Computed values

| crystal | system | theory | remark | result |
|---|---|---|---|---|
| isolated neutral Cu–Sn atom pair | collision: head-on, energy: CM frame, electronic state: lowest found | scalar-relativistic Hartree-Fock | not checked against measurements | distance of closest approach at 1000 eV 0.625 angstrom; distance of closest approach at 3000 eV 0.4519 angstrom |
| an isolated pair of neutral Mn and Cd atoms | lowest electronic state found, head-on collision, by centre-of-mass energy | scalar-relativistic CCSD(T) | not checked against measurements | distance of closest approach at 1 eV 2.377 angstrom; distance of closest approach at 3 eV 2.062 angstrom; distance of closest approach at 10 eV 1.713 angstrom; distance of closest approach at 30 eV 1.408 angstrom; distance of closest approach at 100 eV 1.090 angstrom; distance of closest approach at 300 eV 0.831 angstrom |
| isolated neutral Be–Xe atom pair | collision: head-on, energy: CM frame, electronic state: lowest found | scalar-relativistic r2SCAN | not checked against measurements | distance of closest approach at 1000 eV 0.382 angstrom; distance of closest approach at 3000 eV 0.2368 angstrom |
| isolated neutral Sn–Hf atom pair | collision: head-on, energy: CM frame, electronic state: lowest found | scalar-relativistic CCSD(T) | not checked against measurements; lacks spin-orbit coupling, which matters here | distance of closest approach at 1 eV 2.061 angstrom; distance of closest approach at 3 eV 1.965 angstrom; distance of closest approach at 10 eV 1.771 angstrom; distance of closest approach at 30 eV 1.532 angstrom; distance of closest approach at 100 eV 1.240 angstrom |
| an isolated pair of neutral Sn and Ba atoms | lowest electronic state found, head-on collision, by centre-of-mass energy | scalar-relativistic r2SCAN | not checked against measurements | distance of closest approach at 1000 eV 0.742 angstrom; distance of closest approach at 3000 eV 0.534 angstrom |
| isolated neutral Fe–Cs atom pair | collision: head-on, energy: CM frame, electronic state: lowest found | scalar-relativistic ωB97M-V | not checked against measurements | distance of closest approach at 1 eV 2.208 angstrom; distance of closest approach at 3 eV 1.953 angstrom; distance of closest approach at 10 eV 1.646 angstrom; distance of closest approach at 30 eV 1.381 angstrom; distance of closest approach at 100 eV 1.100 angstrom; distance of closest approach at 300 eV 0.866 angstrom |
| isolated neutral H–P atom pair | collision: head-on, energy: CM frame, electronic state: lowest found | scalar-relativistic Hartree-Fock | not checked against measurements | distance of closest approach at 1000 eV 0.1139 angstrom; distance of closest approach at 3000 eV 0.0518 angstrom |
| isolated neutral Fe–Sb atom pair | collision: head-on, energy: CM frame, electronic state: lowest found | scalar-relativistic LDA | not checked against measurements | distance of closest approach at 1000 eV 0.615 angstrom; distance of closest approach at 3000 eV 0.4412 angstrom |
| isolated neutral Sr–Cd atom pair | collision: head-on, energy: CM frame, electronic state: lowest found | scalar-relativistic Hartree-Fock | not checked against measurements | distance of closest approach at 1 eV 2.953 angstrom; distance of closest approach at 3 eV 2.403 angstrom; distance of closest approach at 10 eV 1.909 angstrom; distance of closest approach at 30 eV 1.529 angstrom; distance of closest approach at 100 eV 1.187 angstrom; distance of closest approach at 300 eV 0.928 angstrom |
| isolated neutral Ne–Cr atom pair | collision: head-on, energy: CM frame, electronic state: lowest found | scalar-relativistic r2SCAN | not checked against measurements | distance of closest approach at 1000 eV 0.402 angstrom; distance of closest approach at 3000 eV 0.2507 angstrom |
| isolated neutral Br–Cs atom pair | collision: head-on, energy: CM frame, electronic state: lowest found | scalar-relativistic ωB97M-V | not checked against measurements | distance of closest approach at 1 eV 2.173 angstrom; distance of closest approach at 3 eV 2.080 angstrom; distance of closest approach at 10 eV 1.870 angstrom; distance of closest approach at 30 eV 1.583 angstrom; distance of closest approach at 100 eV 1.246 angstrom; distance of closest approach at 300 eV 0.950 angstrom |
| isolated neutral Mn–Ga atom pair | collision: head-on, energy: CM frame, electronic state: lowest found | scalar-relativistic CCSD(T) | not checked against measurements | distance of closest approach at 1 eV 2.059 angstrom; distance of closest approach at 3 eV 1.808 angstrom; distance of closest approach at 10 eV 1.523 angstrom; distance of closest approach at 100 eV 0.991 angstrom; distance of closest approach at 300 eV 0.755 angstrom; distance of closest approach at 1000 eV 0.532 angstrom |
| isolated neutral S–Cd atom pair | collision: head-on, energy: CM frame, electronic state: lowest found | scalar-relativistic CCSD(T) | not checked against measurements | distance of closest approach at 1 eV 1.853 angstrom; distance of closest approach at 3 eV 1.737 angstrom; distance of closest approach at 10 eV 1.539 angstrom; distance of closest approach at 30 eV 1.301 angstrom; distance of closest approach at 100 eV 1.024 angstrom; distance of closest approach at 300 eV 0.798 angstrom |
| isolated neutral Li–S atom pair | collision: head-on, energy: CM frame, electronic state: lowest found | scalar-relativistic MP2 | not checked against measurements | distance of closest approach at 1 eV 1.442 angstrom; distance of closest approach at 3 eV 1.341 angstrom; distance of closest approach at 10 eV 1.133 angstrom; distance of closest approach at 30 eV 0.849 angstrom; distance of closest approach at 100 eV 0.585 angstrom; distance of closest approach at 300 eV 0.3984 angstrom |
| isolated neutral B–Pb atom pair | collision: head-on, energy: CM frame, electronic state: lowest found | scalar-relativistic ωB97M-V | not checked against measurements | distance of closest approach at 300 eV 0.653 angstrom; distance of closest approach at 1000 eV 0.4385 angstrom; distance of closest approach at 3000 eV 0.2859 angstrom |
| isolated neutral Tc–W atom pair | collision: head-on, energy: CM frame, electronic state: lowest found | scalar-relativistic PBE0 | not checked against measurements | distance of closest approach at 300 eV 0.937 angstrom; distance of closest approach at 1000 eV 0.713 angstrom; distance of closest approach at 3000 eV 0.525 angstrom |